Simulation summary

When a Ba$_{K}$ center in alpha-F$_{2}$HK is calculated with r2SCAN with HSE06 band edges (remark: further charges may be stable), the number of unpaired electrons in the +1 charge state is 0.00 and the number of unpaired electrons in the 0 charge state is 1.